According to r2SCAN on HSE06 geometries, a Cd substitutional on Al in AlN (aluminum nitride) (charge 0, spin 1/2, about C3v symmetry, nucleus: Al with 4 N at 1.89 to 1.92 Å, 7.14 Å from the atom with the most spin) (remark: the isotropic part lacks core polarization) has an isotropic hyperfine parameter a for ²⁷Al of 2.54 MHz and a ²⁷Al anisotropic hyperfine constant b (A∥ = a + 2b) of 0.58 MHz.